First-principles data

[HSE06] 4H-silicon carbide, Si-site Se neighboring a vacancy on the Si sublattice, in the lowest form on its migration path (remark: a rival form or path lies close; not checked against measurements): lowest of the three principal elastic dipole components, charge -2, Fermi level pinned to the VBM (positive = lattice dilation) = -7.8 eV, elastic dipole P_mid (intermediate eigenvalue, positive for outward expansion of the crystal), charge -2, EF = VBM = 2.5 eV, largest principal elastic dipole component, q = -2, Fermi level referenced to and set at the VBM (positive sign for lattice dilation) = 9.8 eV
[r2SCAN] monoclinic hafnium oxide [P21/c], Hf-site Cd, in its lowest form at each charge (remark: not checked against measurements): lowest eigenvalue of the elastic dipole tensor in charge state 0 (positive for lattice expansion) = 3.9 eV, P2 (q = 0), elastic dipole tensor eigenvalue with P1 ≤ P2 ≤ P3 (positive for expansion) = 12.1 eV, largest principal value of the elastic dipole tensor in charge state 0 (positive for lattice expansion) = 15.3 eV